Computed values

When the [Pd(C5H7O2)(H2O)2]⁺ cation in water (square planar, singlet, ligand bound by 2 carbonyl O; ligand, in any protonation state: acetylacetonate) is calculated with B3LYP-D4/C-PCM with no outer waters (remark: a structure keeps a stray imaginary mode), the bond length from Pd to the ligand's carbonyl O is 1.966 Å and the Pd–OH2 bond length is 2.091 Å.